First-principles data

- BiSbS3 [R3m]: HSE06 hybrid DFT computed band gap E_g 1.0 eV
- Ni2Pd15Sr7 [P-3m1]: GGA-PBEsol computed band gap E_g 0.0 eV
- α-Bi2O5Se, spin-paired calculation: r2SCAN+rVV10 computed band gap E_g 3.3 eV
- Bi2SbSe5 [C2/m]: r2SCAN meta-GGA computed band gap E_g 1.0 eV
- CoFO2Sr [P21]: HSE06 hybrid DFT computed band gap E_g 4.3 eV
- MgO6Sm2Sn [P21/c]: an optimally tuned hybrid (remark: 4f levels left out) computed band gap E_g 6.7 eV
- GeMn3V2 [P-3m1]: r2SCAN meta-GGA computed band gap E_g 0.0 eV
- CoNiO3 [R3]: r2SCAN+U computed band gap E_g 0.5 eV